According to PBEsol with spin–orbit coupling, antiperovskite SrPt₃P has a highest phonon energy ħω_max of 54 meV.

According to DFT-r2SCAN, ScZr3Sn2C2 (P3m1) has a highest phonon energy ħω_max of 70 meV.

According to DFT-r2SCAN, Rh3Zn2Sn (P-3m1) has a highest phonon energy ħω_max of 30 meV.

According to DFT-r2SCAN, LaNi₂Al₃ (Cmcm, no. 63) has a highest phonon energy ħω_max of 52 meV.